Relaxed structures from a DFT study of SiCl4 adsorbed on Si-terminated CoSi2(111) precovered with 3.4 acac per nm²

They can include metastable forms and reference structures, such as a clean host or a free molecule. Learned potentials proposed many of the starting structures, and made any amorphous part.

A slab (C25Co48H35O10Si96), relaxed in rev-vdW-DF2 with the first 72 atoms held:
214
Lattice="13.1029 0 0 -6.5515 11.3475 0 0 0 32.5" pbc="T T F"
Si 4.368 0 6
Si 10.919 0 6
Si 1.092 1.891 6
Si 7.643 1.891 6
Si -2.184 3.783 6
Si 4.368 3.783 6
Si 1.092 5.674 6
Si 7.643 5.674 6
Si -2.184 7.565 6
Si 4.368 7.565 6
Si -5.46 9.456 6
Si 1.092 9.456 6
Co 2.184 0 6.772
Co 8.735 0 6.772
Co -1.092 1.891 6.772
Co 5.46 1.891 6.772
Co 2.184 3.783 6.772
Co 8.735 3.783 6.772
Co -1.092 5.674 6.772
Co 5.459 5.674 6.772
Co -4.368 7.565 6.772
Co 2.184 7.565 6.772
Co -1.092 9.456 6.772
Co 5.459 9.456 6.772
Si 0 0 7.544
Si 6.551 0 7.544
Si 3.276 1.891 7.544
Si 9.827 1.891 7.544
Si 0 3.783 7.544
Si 6.551 3.783 7.544
Si -3.276 5.674 7.544
Si 3.276 5.674 7.544
Si 0 7.565 7.544
Si 6.551 7.565 7.544
Si -3.276 9.456 7.544
Si 3.276 9.456 7.544
Si 2.184 0 9.088
Si 8.735 0 9.088
Si -1.092 1.891 9.088
Si 5.46 1.891 9.088
Si 2.184 3.783 9.088
Si 8.735 3.783 9.088
Si -1.092 5.674 9.088
Si 5.459 5.674 9.088
Si -4.368 7.565 9.088
Si 2.184 7.565 9.088
Si -1.092 9.456 9.088
Si 5.459 9.456 9.088
Co 0 0 9.861
Co 6.551 0 9.861
Co 3.276 1.891 9.861
Co 9.827 1.891 9.861
Co 0 3.783 9.861
Co 6.551 3.783 9.861
Co -3.276 5.674 9.861
Co 3.276 5.674 9.861
Co 0 7.565 9.861
Co 6.551 7.565 9.861
Co -3.276 9.456 9.861
Co 3.276 9.456 9.861
Si 4.368 0 10.633
Si 10.919 0 10.633
Si 1.092 1.891 10.633
Si 7.643 1.891 10.633
Si -2.184 3.783 10.633
Si 4.368 3.783 10.633
Si 1.092 5.674 10.633
Si 7.643 5.674 10.633
Si -2.184 7.565 10.633
Si 4.368 7.565 10.633
Si -5.46 9.456 10.633
Si 1.092 9.456 10.633
Si -0.004 0.015 12.134
Si 3.29 1.901 12.129
Si 9.837 1.898 12.138
Si -0.003 3.785 12.135
Si 6.565 3.803 12.134
Si 3.285 5.706 12.146
Si 9.824 5.671 12.14
Si 6.538 7.587 12.142
Si -3.26 9.468 12.135
Si 0.019 11.333 12.139
Si 0.02 7.59 12.161
Si 3.268 9.461 12.15
Co 4.405 0.005 13.016
Co 10.929 0.023 13.017
Co 1.106 1.924 13.001
Co 7.663 1.913 12.993
Co -2.174 3.799 13.003
Co 4.392 3.823 12.989
Co 1.103 5.694 12.978
Co 7.65 5.708 13
Co -2.168 7.577 12.951
Co -5.457 9.483 13.007
Co 4.359 7.598 13.064
Co 1.102 9.467 13.091
Si 2.199 0.021 13.473
Si 5.469 1.908 13.484
Si 2.197 3.796 13.512
Si 8.733 3.791 13.539
Si -1.083 5.677 13.535
Si -4.355 7.586 13.519
Si 8.743 0.012 13.56
Si -1.09 1.894 13.562
Si 5.453 5.689 13.567
Si 2.173 7.544 13.632
Si -1.097 9.431 13.621
Si 5.456 9.472 13.563
Si 7.25 1.259 15.235
Si 3.995 3.126 15.246
Si 0.754 5.009 15.233
Si 7.248 5.047 15.23
Si -2.513 6.969 15.2
Si -2.586 10.665 15.243
Si 0.695 1.218 15.254
Si 10.544 3.142 15.25
Si 3.987 6.894 15.322
Si 0.739 8.803 15.336
Si 7.23 8.771 15.252
Si 3.996 10.718 15.283
Co -4.792 10.643 15.509
Co 5.04 1.196 15.552
Co 1.819 3.062 15.608
Co 11.624 1.251 15.731
Co 8.329 3.149 15.691
Co -1.458 5.025 15.696
Co 5.067 4.989 15.719
Co 8.388 6.908 15.658
Co 5.041 8.788 15.706
Co 1.795 10.71 15.708
Co 1.811 6.869 15.835
Co -1.449 8.827 15.852
Si 9.456 5.05 16.438
Si 2.876 1.143 16.521
Si 6.138 3.081 16.544
Si -3.688 8.82 16.525
Si 9.39 1.278 16.581
Si -0.339 3.143 16.553
Si -0.376 6.916 16.553
Si 6.229 6.866 16.573
Si 6.224 10.645 16.564
Si -0.384 10.765 16.628
Si 2.866 4.911 16.665
Si 2.849 8.829 16.657
H 4.15 10.987 17.919
H 4.256 7.216 17.963
O 2.835 0.754 18.196
O 5.96 2.582 18.202
O 0.136 3.401 18.243
O -3.928 9.286 18.172
O 6.604 6.852 18.324
O 6.531 10.63 18.348
O -0.407 11.167 18.305
O 9.202 1.515 18.379
O 2.909 4.682 18.418
O 2.615 8.917 18.47
H -1.941 5.287 18.556
C 10.986 0.122 18.852
C 4.535 7.7 18.901
C -0.113 4.364 19.113
H 7.879 4.194 19.234
C 5.857 7.459 19.237
C 5.745 11.216 19.228
C 10.08 1.093 19.264
H -1.876 7.826 19.258
C -3.327 9.365 19.332
C 3.108 0.532 19.448
C 6.541 2.557 19.373
H -2.146 3.773 19.417
C -1.536 4.685 19.399
C 3.534 8.558 19.351
C 6.478 0.056 19.542
C 2.315 4.959 19.558
H -3.492 7.269 19.712
H 6.267 4.631 19.798
C 0.932 4.992 19.795
H 0.75 9.467 19.843
H 3.966 2.419 19.904
C 7.048 3.859 19.889
C -2.77 8.088 19.863
C -3.229 10.596 19.985
C 6.663 1.346 20.061
H 2.236 2.311 20.233
H 7.238 8.741 20.227
C 3.185 1.752 20.303
H -1.656 5.252 20.332
H 0.103 1.373 20.436
H 4.104 5.834 20.372
C 0.131 10.192 20.393
C -0.148 0.298 20.499
C 6.616 7.858 20.457
C 10.022 1.733 20.618
H 9.358 2.602 20.599
H -0.838 9.709 20.582
H -5.758 11.097 20.631
C 3.253 5.223 20.701
H 0.636 5.523 20.704
H 7.303 7.043 20.732
C 3.334 9.056 20.743
H 2.942 10.08 20.732
H 7.397 3.797 20.929
H -2.48 8.151 20.921
H 11.019 2.049 20.955
H -2.899 10.574 21.025
H 7.011 1.4 21.094
H 3.66 4.271 21.082
H 5.971 8.084 21.314
H 2.595 8.417 21.26
H 4.263 9.027 21.324
H 12.305 0.148 21.372
H 9.64 1.018 21.367
H 3.402 1.516 21.353
H 0.594 10.438 21.359
H 2.736 5.718 21.535
